Mn3Nb6O11 (P-3m1, trigonal) by r²SCAN+U -> volume 12.3 Å³/atom
Ba4Nb2TeO12 (R3m, rhombohedral), substitutional iron impurity at the niobium site, Wyckoff position 3a (0, 0, 0.29) by r²SCAN with HSE06 band edges -> transition level above valence band (0/-1) 1.37 eV, transition level below conduction band (0/-1) 3.06 eV, transition level above valence band (-1/-2) 1.40 eV, transition level below conduction band (-1/-2) 3.03 eV, transition level above valence band (-2/-4) 3.20 eV, transition level below conduction band (-2/-4) 1.23 eV
ScTi2N2 (Immm), Sc and Ti on each other's sites, charge: 0 by r²SCAN -> energy to exchange two nearby atoms 0.40 eV
K5AuP2 (P63/mmc, hexagonal), phosphorus vacancy defect by DD-RSH-CAM -> transition level above valence band (+1/0) 1.49 eV, transition level below conduction band (+1/0) 0.20 eV
antiperovskite Mg3SbN, (210) facet, outermost layer a half layer of MgSb, subsurface Mg2N, from the bulk band edges by r²SCAN -> ionization energy 4.45 eV
Y4Zr3O12 (P-1, triclinic), hydrogen interstitial, in the growth regime where the defect forms most readily by r²SCAN with HSE06 band edges (remark: further charges may be stable) -> formation energy with Fermi level in mid gap 0.99 eV
L12-ordered Cu3Ag, (110) facet, outermost layer 2 Cu, subsurface CuAg by r²SCAN -> work function 4.40 eV
zinc(II) selenide (ZnSe), substitutional iron impurity at the zinc site by r²SCAN with HSE06 band edges -> transition level above valence band (+1/0) 0.76 eV, transition level below conduction band (+1/0) 1.66 eV, transition level above valence band (0/-1) 2.37 eV, transition level below conduction band (0/-1) 0.04 eV; vs measured: ZnSe (F-43m): defect level above the valence band = 1.25 eV (for Fe, single donor (0/+)), defect level above the valence band = 1.25 eV (for Fe, donor (0/+), substitutional on cation site)